Calculated properties

At the HSE level, Cs2O8IBr (I-4m2) (+0.5% biaxial strain in the (001) plane) shows a theoretical band gap of 4.6 eV.

At the HLE16 level, cubic KF (Fm-3m, #225) ((111)-plane biaxial strain: +1.6%, cell clamped out of plane) shows a theoretical band gap of 8.5 eV. When unstrained KF (NaCl structure, Fm-3m) is measured, the band gap is 11.0 eV (approximate value).